Computed values

Formula; Case; Method; Remark; IIR per cell (E ⊥ surface) [km/mol]
(2×1)-reconstructed Si(001) with all other surface sites left bare; band of the bend of GeH bonded to Ge and two Si (4 modes per cell) at the reacting site before the step H* + H* → H2(g) (at the two atoms of one dimer (Ge-H and Ge-H)), A_cell = 2.4 nm²; rev-vdW-DF2; not checked against measurements; 0.1
amorphous SiO2 surface with 4.1 OH groups per nm²; "band of the Hf-O stretch of OH bonded to Hf (mixed with the motion of the slab's own bonds; the lower in wavenumber of 2 such; one mode per cell) at the reacting site after the step O-H* + O-Hf(OH)3* → (O)2Hf(OH)2* + H2O (earlier: HfCl4 binds at O-H and loses Cl as HCl, then H2O replaces the grafted group's Cl with OH, releasing HCl (three times)), A_cell = 1.5 nm²"; rev-vdW-DF2; "not checked against measurements; one small patch, and a learned potential made the glass; the product may have lower forms; less sure, as it couples to atoms that were held"; 12
β-Si3N4(0001) surface terminated with 6.0 NH2 and 6.0 NH per nm²; "band of the wag of NH2 bonded to Hf (mixed with the torsion of NH2 bonded to Hf; the lower in wavenumber of 2 such; one mode per cell) at the reacting site after the step N-Hf(NH2)(NMe2)2* + NH3 → N-Hf(NH2)2(NMe2)* + HNMe2 (earlier: Hf(NMe2)4 binds at N-H and loses NMe2 as HNMe2, then NH3 replaces the grafted group's NMe2 with NH2, releasing HNMe2), A_cell = 1.5 nm²"; rev-vdW-DF2; "not checked against measurements; the product may have lower forms; less sure, as it couples to atoms that were held"; 2.6
pristine Ru(0001); "band of the Ru-O stretch of O bonded to Mo and Ru (mixed with the Mo-Cl stretch of Cl bonded to Mo; the higher in wavenumber of 2 such; one mode per cell) at the reacting site after the step MoO2Cl2 → MoO2Cl* + Cl*, A_cell = 1.0 nm²"; rev-vdW-DF2; "not checked against measurements; the product may have lower forms"; 22